Zn<sub>2</sub>SiSe<sub>4</sub> [I-42m] was studied in phonons at Γ and the response to a field (r²SCAN+rVV10), where its AMSET input static dielectric constant ε<sub>0</sub> equals 8.9 and its effective PO phonon energy ħω_PO equals 28 meV.

Within r²SCAN+rVV10, Sc<sub>4</sub>TeS<sub>2</sub> [Cmcm] is found to have a bulk modulus B of 91 GPa.

Sb<sub>16</sub>Te<sub>3</sub> [R-3m] was studied in r²SCAN+rVV10, with independent particles, where its k (film, λ = 193 nm) equals 1.73 and its film n at 193 nm equals 0.91.

Within r2SCAN meta-GGA, Hg3BeS4 [I-42m] is found to have a κ<sub>ph</sub>,a (300 K, r2SCAN BTE) of 0.65 W/mK, a κ<sub>L</sub> along b at 300 K (r2SCAN, phonon BTE) of 0.65 W/mK, a r2SCAN BTE lattice thermal conductivity along c at 300 K of 0.51 W/mK, a phonon mean free path at which the normalized cumulative κ<sub>L</sub> reaches 0.5 (BTE with r2SCAN, T = 300 K) of 9.1 nm, an average LTC at 300 K excluding isotope scattering, from r2SCAN Boltzmann transport calculations of 0.60 W/mK and a relative weight of four-phonon processes in the scattering of heat-conducting phonons at 300 K (r2SCAN Boltzmann transport) of 39.0 %.

Within r2SCAN meta-GGA, Cs<sub>2</sub>LiAl<sub>3</sub>F<sub>12</sub> [R-3m] is found to have a net magnetization of 0.00 μB per atom.

Within r²SCAN+rVV10, CeTh<sub>3</sub>O<sub>8</sub> [R-3m] is found to have a shear modulus μ of 91 GPa and an elastic modulus (E) of 238 GPa.

GaAlN<sub>2</sub> [Pna2<sub>1</sub>] was studied in rev-vdW-DF2, where its ΔE<sub>f</sub> equals -1.06 eV atom⁻¹.

Within r2SCAN meta-GGA, NdRhGe<sub>3</sub> [I4mm] is found to have a r2SCAN superconducting coherence length in the clean limit of 1617 nm, a London magnetic penetration depth of the defect-free crystal from r2SCAN of 57 nm, a twice the first moment of the Eliashberg function α²F(ω) in r2SCAN of 118 meV² and an Allen-Dynes logarithmic average frequency ω<sub>ln</sub> calculated with the r2SCAN functional of 13.8 meV.

Within DFT (PBEsol), RuSb [Pnma] is found to have a crystal density of 10.20 g/cm^3, an energy relative to the most stable decomposition products of 73 meV/atom and an electronic DOS g(E<sub>F</sub>) of 1.10 per eV per atom.

Y<sub>2</sub>TeS<sub>2</sub> [Immm] was studied in HSE06 hybrid DFT, where its calculated smallest valence-to-conduction band separation at the same k-point equals 2.90 eV.

Within r2SCAN meta-GGA, a (20-21)-oriented Ba<sub>3</sub>InRu<sub>2</sub>O<sub>9</sub> surface [P6<sub>3</sub>/mmc] (remark: may be polar) is found to have a surface energy σ of 1.02 J m⁻².

Ca2YAu3 [Cmcm] was studied in r²SCAN+rVV10, where its bulk modulus B equals 64 GPa.

Na<sub>2</sub>PdC<sub>2</sub> [P-3m1] was studied in HSE06, with r²SCAN's spin-orbit correction, where its calculated photodiode E<sub>g</sub> equals 1.42 eV.

Mg<sub>3</sub>MoO<sub>6</sub> [R-3] was studied in r²SCAN with the gap of HSE06, with independent particles, where its maximum principal long-wavelength index of refraction equals 2.13 and its oscillator energy in the single-oscillator model of refractive index dispersion equals 6.6 eV.

Within r2SCAN meta-GGA, La4GeS3 [I4/mmm] is found to have a volume per atom of 27.0 Å³ per atom.

brizziite (NaSbO<sub>3</sub>) (temperature: 300, mass of: Sb, mass: 23.0) was studied in Boltzmann equation in r²SCAN, with Sb's mass set to 23, where its r2SCAN Boltzmann-transport lattice thermal conductivity κ<sub>lat</sub> at 300 K, averaged over x, y and z, with the mass of one element artificially changed equals 9.26 W/mK, its maximum directional κ<sub>L</sub> at 300 K from the r2SCAN phonon Boltzmann transport equation with one element's mass modified equals 11.98 W/mK, its minimum over directions of the lattice thermal conductivity κ<sub>l</sub> at 300 K from r2SCAN Boltzmann transport with mass substitution on one element equals 3.82 W/mK, its κ<sub>L</sub>,max/κ<sub>L</sub>,min at 300 K (r²SCAN, BTE, mass of one element modified) equals 3.14, its direction-averaged κ<sub>L</sub> at 300 K without isotope scattering (r2SCAN phonon BTE, modified atomic mass for one element) equals 9.27 W/mK and its average frequency-normalised phonon broadening at 300 K from Boltzmann transport in r2SCAN with a modified mass for one element equals 1.41 %.